Computed values

the reaction Ru(EtCp)* + H* → Ru* + EtCpH* on Ru(0001), EtCpH: 1-ethylcyclopentadiene / optB88-vdW//rev-vdW-DF2 (remark: this method puts whole depositions too far uphill) / reaction energy relative to isolated adsorbed species, without coadsorbate interactions 0.80 eV
reaction step from AlH₃Cl* and MoOCl₂* to MoHOCl₂* and AlH₂Cl* on the Mo(110) facet / rev-vdW-DF2 (remark: this method puts whole depositions too far uphill; a bond is so stretched that an adsorbate may be little more than its pieces; a pose with a barely broken bond is lower) / reaction energy relative to isolated adsorbed species, without coadsorbate interactions -0.40 eV